Formula	Space group	System	Theory	Longest V–X distance (X = first-shell neighbor) [angstrom]	(001) out-of-plane strain [%]
VNb2TaN4	Pmm2, orthorhombic	+1% biaxial strain in the (001) plane	r²SCAN	2.170	-0.585